DFT results

Crystal, Case, Theory, Remark, Electronic energy of the pre-reaction complex with respect to the separated reactants [kJ mol⁻¹], "TS1 electronic energy relative to infinitely separated reactants (Si-O bond forming, 2 H transfers) [kJ mol⁻¹]", Electronic energy ΔE of the addition intermediate referenced to the free reactants [kJ mol⁻¹], "Electronic energy of the second transition state relative to the separated reactants (Si-O forms, Si-Si breaks, O-O breaks and 3 H transfers) [kJ/mol]", Eel(product complex) − Eel(separated reactants) [kJ mol⁻¹]
aqueous oxidation of the Si-Si bond of Si(SiH3)F2-SiH3 (a cluster model of silicon) by H2O2 with F⁻, "3 further explicit waters, etchant at 1 mol/L, its parts already together, multistep oxidation", ωB97M-V/SMD//B3LYP-D4, this method missed its lab check, -33.9, -23.5, -47.2, -11.9, -632.6